Cs<sub>2</sub>AuH<sub>5</sub> in I4mm, no. 107 / r²SCAN / reciprocal of the direction-averaged inverse hole effective mass 1.496 m_e
NaLi<sub>3</sub>Nb<sub>4</sub>O<sub>12</sub> in Im-3m, no. 229 / r²SCAN+rVV10 (remark: doubtful) / reciprocal of the direction-averaged inverse hole effective mass 1.580 m_e